Simulation summary

1. monoclinic Ca3Zn3Al [C2/m]: r2SCAN elastic constant (C11) 55.1 GPa, elastic constant (C12) 39.3 GPa, elastic constant (C13) 28.8 GPa, elastic constant (C22) 66.2 GPa, elastic constant (C23) 21.6 GPa, elastic constant (C33) 77.8 GPa
2. triclinic C24H48N2O2 [P-1]: r2SCAN+rVV10 elastic constant (C11) 26.2 GPa, elastic constant (C12) 4.5 GPa, elastic constant (C13) 5.4 GPa, elastic constant (C22) 29.5 GPa, elastic constant (C23) 8.8 GPa, elastic constant (C33) 20.7 GPa
3. rhombohedral YIrH6 [R-3m]: r2SCAN elastic constant (C11) 172 GPa, elastic constant (C12) 45.3 GPa, elastic constant (C13) 46.2 GPa, elastic constant (C33) 151 GPa, elastic constant (C44) 35.2 GPa, elastic constant (C14) 2.6 GPa
4. triclinic Ca4ZrN4 [P-1]: r2SCAN elastic constant (C45) 9.4 GPa, elastic constant (C46) 1.7 GPa, elastic constant (C56) -0.6 GPa
5. triclinic La2Y5Sc2 [P-1]: r2SCAN elastic constant (C44) 22.4 GPa, elastic constant (C55) 25.8 GPa, elastic constant (C66) 17.5 GPa, elastic constant (C14) -2.7 GPa, elastic constant (C15) 0.4 GPa, elastic constant (C16) 9.9 GPa
6. rhombohedral YCoIr2Ga4 [R-3m]: r2SCAN elastic constant (C11) 258 GPa, elastic constant (C12) 124 GPa, elastic constant (C13) 80.1 GPa, elastic constant (C33) 164 GPa, elastic constant (C44) 58.3 GPa, elastic constant (C14) -37.2 GPa
7. Ba3CaIr2O9 [P-3m1]: r2SCAN elastic constant (C11) 244 GPa, elastic constant (C12) 90.2 GPa, elastic constant (C13) 95.9 GPa, elastic constant (C33) 224 GPa, elastic constant (C44) 86.4 GPa, elastic constant (C14) -13.7 GPa
8. monoclinic Sr2AgGaF8 [C2/m]: r2SCAN (remark: elastically unstable) elastic constant (C44) 4.4 GPa, elastic constant (C55) 16.1 GPa, elastic constant (C66) -3.4 GPa, elastic constant (C15) 0.2 GPa, elastic constant (C25) -5.5 GPa, elastic constant (C35) 3.2 GPa